the product complex of the gas-phase protolysis Ir(acac)(CO)2 + CH3SH → Ir(CH3S)(CO)2 + Hacac, singlet; Hacac: acetylacetone (enol), acac: acetylacetonate by ωB97X-D3(BJ) → interatomic distance R(Ir-O) for the bond cleaved during the reaction 2.13 Å, Mayer bond order for the iridium–oxygen bond that undergoes cleavage in the reaction 0.27, interatomic distance R(H-S) for the bond cleaved during the reaction 3.86 Å, Mayer bond order for the hydrogen–sulfur bond that undergoes cleavage in the reaction 0.00, d(Ir–S) for the bond formed by the reaction 2.32 Å, iridium-sulfur bond order from Mayer analysis for the bond that the reaction forms 0.88